Computed values

formula; symmetry; functional; E_inv (r2SCAN, negative for inverted bands) [eV]
tetragonal In2SnTe; I-42d, No. 122; r2SCAN with spin-orbit coupling; 0.14
HgGaSbTe; R3m; r2SCAN with spin-orbit coupling; -0.09
orthorhombic PtSiSb; Pbca, No. 61; r2SCAN with spin-orbit coupling; 0.45